Computed values

crystal  case  functional  remark  result
amorphous Al2O3 with 7.2 OH per nm²  reaction O-H* + MoCl5 → O-MoCl4* + HCl at a full inhibitor layer of (dimethylamino)dimethyl(3,3,3-trifluoropropyl)silane (bound by SiMe2(C2H4CF3)(NMe2) + H* → SiC5H10F3* + C2H7N; 1.8 per nm²), 1.11 nm² cell  rev-vdW-DF2//r2SCAN+rVV10  not checked against measurements; an unconfirmed saddle; one patch of a glass that a learned potential made; the slab has a lower form  ΔE$_{TS}$ (vs. separated reactants) 0.63 eV; energy barrier with respect to the adsorbed state 1.17 eV; transition-state energy difference between the inhibited and uninhibited surfaces (inhibited − uninhibited, each at its best site) 1.64 eV
amorphous Si3N4 with 4.3 NH2 and 4.3 NH per nm²  reaction N-H* + HfCl4 → N-HfCl3* + HCl at a full inhibitor layer of octylphosphonic acid (bound by OctPO3H2 + NH2* → PC8H18O3* + NH3; 4.3 per nm²), less one molecule per cell,, 1.16 nm² cell  rev-vdW-DF2//r2SCAN+rVV10  not checked against measurements; its edge-sharing tetrahedra may be unusually reactive; one patch of a glass that a learned potential made; the reference layer relaxed to a lower form; the slab has a lower form  ΔE$_{TS}$ (vs. separated reactants) 1.42 eV; energy barrier with respect to the adsorbed state 1.73 eV; transition-state energy difference between the inhibited and uninhibited surfaces (inhibited − uninhibited, each at its best site) 2.49 eV; ΔE, separated reactants → adsorbed products 1.41 eV; reaction energy from the separated reactants to the separated products 1.28 eV
Mo(110) (clean surface)  reaction [C4H9S]* + InCp → C5H5* + [C4H9S]In (InCp = (cyclopentadienyl)indium) at a full inhibitor layer of butanethiol (bound by BuSH → C4H9S* + ½ H2; 5.9 per nm²), less one molecule per cell,, lateral cell area: 1.54 nm²  r2SCAN+rVV10  not checked against measurements; from a constrained structure, not a true saddle  ΔE$_{TS}$ (vs. separated reactants) 0.10 eV; energy barrier with respect to the adsorbed state 0.42 eV
a-HfO$_{2}$ (6.7 OH/nm²)  reaction [C2H3O2]* + HfCpCl3 → Cl* + [C2H3O2]Hf(C5H5)Cl2* (HfCpCl3 = trichloro(cyclopentadienyl)hafnium) at a full inhibitor layer of acetic acid (bound by AcOH + OH* → C2H3O2* + H2O; 6.7 per nm²), less one molecule per cell,, lateral cell area: 1.19 nm²  ωB97M-V//r2SCAN+rVV10  not checked against measurements; an unconfirmed saddle; one patch of a glass that a learned potential made; other bonds change too  ΔE$_{TS}$ (vs. separated reactants) -0.12 eV; energy barrier with respect to the adsorbed state 1.18 eV
Si(100)-(2×1) with Cl-Si-Si-Cl surface dimers (one Cl per dimer atom)  reaction Mo(PhEt)2 → Mo(PhEt)* + PhEt (Mo(PhEt)2 = bis(ethylbenzene)molybdenum), lateral cell area: 1.18 nm²  r2SCAN+rVV10  this method missed its lab check on barriers; a lower path may exist; a structure isn't fully relaxed; from a constrained structure, not a true saddle; its electronic state is in doubt  ΔE$_{TS}$ (vs. separated reactants) 1.10 eV
amorphous SiO2 with 4.1 OH per nm²  reaction [C8H17O3P]H* + Hf(NMe2)4 → [C8H17O3P]Hf(NMe2)3* + HNMe2 (Hf(NMe2)4 = tetrakis(dimethylamido)hafnium) at a full inhibitor layer of octylphosphonic acid (bound by OctPO3H2 + OH* → PC8H18O3* + H2O; 4.1 per nm²), 1.45 nm² cell  optB88-vdW//r2SCAN+rVV10  not checked against measurements; one patch of a glass that a learned potential made; the slab has a lower form  ΔE$_{TS}$ (vs. separated reactants) 0.76 eV; energy barrier with respect to the adsorbed state 1.86 eV
Ru(0001) (clean surface)  reaction Ru(tmm)(CO)3 → C7H5O3Ru* + H* (by C-H scission; Ru(tmm)(CO)3 = tricarbonyl(trimethylenemethane)ruthenium) at a full inhibitor layer of (dimethylamino)dimethyl(octyl)silane (bound by SiMe2(nOct)(NMe2) → SiC12H28N* + ½ H2; 1.9 per nm²), less one molecule per cell,, lateral cell area: 1.57 nm²  rev-vdW-DF2//r2SCAN+rVV10  not checked against measurements; the reference layer relaxed to a lower form; the top may be a constrained point on the way into the layer  ΔE$_{TS}$ (vs. separated reactants) -0.38 eV; transition-state energy difference between the inhibited and uninhibited surfaces (inhibited − uninhibited, each at its best site) 2.65 eV
bare TiN(100) surface  reaction [C4H9S]* + TiI4 → I* + [C4H9S]TiI3 at a full inhibitor layer of butanethiol (bound by BuSH → C4H9S* + ½ H2; 5.6 per nm²), lateral cell area: 1.78 nm²  rev-vdW-DF2//r2SCAN+rVV10  not checked against measurements; its electronic state is in doubt; the reference layer relaxed to a lower form; the top may be a constrained point on the way into the layer  ΔE$_{TS}$ (vs. separated reactants) 3.76 eV
(110)-oriented W with a (2×1) superstructure of O in threefold hollows (one O per two surface W atoms)  reaction Ru(EtCp)2 → C14H17Ru* + H* (by C-H scission, on the surface's metal atoms; Ru(EtCp)2 = bis(ethylcyclopentadienyl)ruthenium) at a full inhibitor layer of butanethiol (bound by BuSH → C4H9S* + ½ H2; 5.3 per nm²), lateral cell area: 1.70 nm²  rev-vdW-DF2//r2SCAN+rVV10  not checked against measurements; from a constrained structure, not a true saddle  ΔE$_{TS}$ (vs. separated reactants) 6.37 eV; energy barrier with respect to the adsorbed state 6.90 eV; transition-state energy difference between the inhibited and uninhibited surfaces (inhibited − uninhibited, each at its best site) 6.62 eV
bare Pt(111)  reaction HfCl4 → HfCl3* + Cl* at a full inhibitor layer of pyridine (bound by pyridine → C5H4N* + ½ H2; 4.2 per nm²), 1.67 nm² cell  r2SCAN+rVV10  not checked against measurements; the inhibitors move aside, over an unknown barrier  ΔE$_{TS}$ (vs. separated reactants) 0.92 eV; energy barrier with respect to the adsorbed state 1.52 eV; transition-state energy difference between the inhibited and uninhibited surfaces (inhibited − uninhibited, each at its best site) 2.61 eV; ΔE, separated reactants → adsorbed products 0.92 eV
bare cubic TaN(100), distorted  reaction HfCl4 → HfCl3* + Cl* at a full inhibitor layer of ethanol (bound by EtOH → C2H5O* + ½ H2; 7.8 per nm²), 1.54 nm² cell  rev-vdW-DF2//r2SCAN+rVV10  not checked against measurements; from a constrained structure, not a true saddle; its electronic state is in doubt; the ideal slab's distortion is peculiar to this cell  ΔE$_{TS}$ (vs. separated reactants) 3.41 eV; energy barrier with respect to the adsorbed state 3.72 eV
Cu(100) (clean surface)  reaction Ru(tmm)(CO)3 → C7H5O3Ru* + H* (by C-H scission; Ru(tmm)(CO)3 = tricarbonyl(trimethylenemethane)ruthenium), lateral cell area: 1.01 nm²  rev-vdW-DF2//r2SCAN+rVV10  r2SCAN+rVV10 missed its lab check on barriers  ΔE$_{TS}$ (vs. separated reactants) 0.33 eV
(0001) surface of wurtzite CoO bearing 5.7 bridging OH groups per square nanometre, representing cobalt native oxide  reaction O-[C6H11]* + Hf(NMe2)4 → O-Hf(NMe2)3* + [C6H11]NMe2* (Hf(NMe2)4 = tetrakis(dimethylamido)hafnium) at a full inhibitor layer of 3-hexyne (bound by hexyne + H* → C6H11*; 2.8 per nm²), lateral cell area: 1.40 nm²  rev-vdW-DF2//r2SCAN+rVV10  not checked against measurements; from a constrained structure, not a true saddle; other bonds change too; this method nearly closes the oxide's gap  ΔE$_{TS}$ (vs. separated reactants) 3.36 eV; energy barrier with respect to the adsorbed state 3.86 eV
Co(0001) (clean surface)  reaction MoCl5 → MoCl4* + Cl* at a full inhibitor layer of butylphosphonic acid (bound by BuPO3H2 → PC4H10O3* + ½ H2; 5.4 per nm²), lateral cell area: 1.47 nm²  optB88-vdW//r2SCAN+rVV10  not checked against measurements; a surface atom is drawn up, over an unknown barrier; from a constrained structure, not a true saddle; the true top may be higher  ΔE$_{TS}$ (vs. separated reactants) 3.33 eV
amorphous MoO3 with 4.1 OH per nm² (a model of molybdenum's native oxide)  reaction Ru(tmm)(CO)3 → Ru(tmm)(CO)2* + CO (Ru(tmm)(CO)3 = tricarbonyl(trimethylenemethane)ruthenium) at a full inhibitor layer of pyridine (bound by pyridine → C5H4N* + H*; 2.0 per nm²), 1.46 nm² cell  HSE06-D3(BJ)//r2SCAN+rVV10  not checked against measurements; its electronic state is in doubt; one patch of a glass that a learned potential made  ΔE$_{TS}$ (vs. separated reactants) 0.90 eV; transition-state energy difference between the inhibited and uninhibited surfaces (inhibited − uninhibited, each at its best site) -0.13 eV; ΔE, separated reactants → adsorbed products 0.57 eV; reaction energy from the separated reactants to the separated products 0.93 eV
hydroxylated rutile SnO$_{2}$(110) carrying 4.7 terminal OH per nm² and 4.7 bridging OH per nm²  reaction Ru(tmm)(CO)3 → Ru(tmm)(CO)2* + CO (Ru(tmm)(CO)3 = tricarbonyl(trimethylenemethane)ruthenium) at a full inhibitor layer of (dimethylamino)trimethylsilane (bound by SiMe3(NMe2) + H* → SiC3H9* + C2H7N; 2.3 per nm²), less one molecule per cell,, lateral cell area: 1.29 nm²  optB88-vdW//r2SCAN+rVV10  not checked against measurements; an unconfirmed saddle; sensitive to the slab's thickness  ΔE$_{TS}$ (vs. separated reactants) 0.76 eV; energy barrier with respect to the adsorbed state 1.64 eV; transition-state energy difference between the inhibited and uninhibited surfaces (inhibited − uninhibited, each at its best site) -0.12 eV